Simulation summary

| Crystal | Symmetry | System | Functional | EA [eV] |
|---|---|---|---|---|
| Ca3CrN3(001) surface | Cmcm | 7.5 Å thick film | HSE06 | 2.16 |
| Sr4BiTe2Br(100) surface | I4/mmm | 9.9 Å thick film | r2SCAN | 2.21 |
| CoI3 | C2/m | two-dimensional structure, 2 monolayers | HSE06 | 4.25 |
| KClF6(11-20) surface | R-3 | 7.5 Å thick film | r2SCAN | 5.08 |